Computed values

cubic PbPd<sub>2</sub>Sc (Fm-3m) by DFT (r2SCAN) → V/N 18 Å3/atom
orthorhombic IrRhCo<sub>4</sub> (Immm) by DFT (r2SCAN) → magnetic moment 1.6 μB/atom
orthorhombic PtTmGe<sub>2</sub> (Immm) by DFT (r2SCAN) → Tm 5d orbital occupancy per atom 2.1, occupied Tm 5d band center relative to the Fermi level -3.27 eV, Pt 5d orbital occupancy per atom 8.9, occupied Pt 5d band center relative to the Fermi level -4.56 eV, Ge 4s orbital occupancy per atom 1.4, occupied Ge 4s band center relative to the Fermi level -9.38 eV
orthorhombic CoCrB (Pnma) by DFT (r2SCAN) → Cr 3d orbital occupancy per atom 5.0, occupied Cr 3d band center relative to the Fermi level -2.30 eV, Co 3d orbital occupancy per atom 7.8, occupied Co 3d band center relative to the Fermi level -2.31 eV, B 2p orbital occupancy per atom 2.7, occupied B 2p band center relative to the Fermi level -4.02 eV
monoclinic HgNaCsCl<sub>4</sub> (P2<sub>1</sub>/m) by r2SCAN+rVV10 → average Bader volume of Cs 37.4 Å^3, average Bader volume of Na 9.8 Å^3, average Bader volume of Hg 24.4 Å^3, average Bader volume of Cl 34.5 Å^3
tetragonal MgSr<sub>4</sub>Ba<sub>4</sub> (I4/m) by DFT (r2SCAN) → calculated bandgap 0.0 eV
monoclinic NbTi<sub>3</sub>B<sub>4</sub> (Pm) by DFT (r2SCAN) → titanium 3d density of states at the Fermi energy per eV per titanium atom 0.77, niobium 4d density of states at the Fermi energy per eV per niobium atom 0.65, boron 2p density of states at the Fermi energy per eV per boron atom 0.072
monoclinic NpSc<sub>2</sub>K<sub>3</sub>S<sub>6</sub> (C2/m) by DFT (r2SCAN) → energy above the ground-state hull 15 meV atom⁻¹, crystal binding energy relative to isolated atoms 4.73 eV per atom, density ρ 3.59 g/cm³, formation energy with SOC -1.988 eV per atom
FeMgAg<sub>2</sub>F<sub>7</sub> weberite by r2SCAN+U shifted to the HSE06 gap → RI (long-wavelength limit) 1.60, high-frequency dielectric constant 2.56, refractive index at a wavelength of 589 nm 1.63, static electronic birefringence 0.020, optical anisotropy Δn (589 nm) 0.032, constringence 25
hexagonal Mn<sub>3</sub>ScGe<sub>2</sub> (P6<sub>3</sub>/mmc) by DFT (r2SCAN) → imaginary part of the interband dielectric function at 0.5 eV 51, imaginary part of the interband dielectric function at 0.75 eV 28, imaginary part of the interband dielectric function at 1 eV 21, imaginary part of the interband dielectric function at 1.25 eV 19, imaginary part of the interband dielectric function at 1.5 eV 19, imaginary part of the interband dielectric function at 2 eV 17
Mg9In2Al (P4/mmm) by DFT (r2SCAN) → indium 5s density of states at the Fermi energy per eV per indium atom 0.056, indium 5p density of states at the Fermi energy per eV per indium atom 0.60, aluminum 3p density of states at the Fermi energy per eV per aluminum atom 0.61
tetragonal Zn<sub>4</sub>Cu<sub>3</sub>Pd (I4/mmm) by DFT (r2SCAN) → Pd 4d orbital occupancy per atom 9.6, occupied Pd 4d band center relative to the Fermi level -3.50 eV, Cu 3d orbital occupancy per atom 9.8, occupied Cu 3d band center relative to the Fermi level -3.29 eV, Zn 3d orbital occupancy per atom 10, occupied Zn 3d band center relative to the Fermi level -7.68 eV
Cs2Y2PaSe6 (C2/m) by r2SCAN+rVV10 → average Bader volume of Cs 38.6 Å^3, average Bader volume of Y 15.3 Å^3, average Bader volume of Pa 21.4 Å^3, average Bader volume of Se 39.0 Å^3
Sr2SnBiN (P4/mmm) by r2SCAN+rVV10 → 11 component of the elastic stiffness tensor in Voigt notation 97.9 GPa, 12 component of the elastic stiffness tensor in Voigt notation 24.2 GPa, 13 component of the elastic stiffness tensor in Voigt notation 36.7 GPa, 33 component of the elastic stiffness tensor in Voigt notation 110 GPa, 44 component of the elastic stiffness tensor in Voigt notation 37.0 GPa, 66 component of the elastic stiffness tensor in Voigt notation 25.8 GPa
Sc2Mg2Ag3Zn (P-4m2) by DFT (r2SCAN) → ω<sub>p</sub> 4.82 eV, v<sub>F</sub>,rms 5.24 ×10⁵ m/s, figure of merit ρ<sub>0λ</sub> 12.1 ×10⁻¹⁶ Ω m², minimum plasma energy ħω_p 4.76 eV, ω<sub>p</sub>,max 4.85 eV, resistivity–mean free path product along the best axis 11.7 ×10⁻¹⁶ Ω m²
rhombohedral PuFeCd<sub>2</sub>O<sub>6</sub> (R-3) by r2SCAN+U → magnetic moment 0.8 μB/atom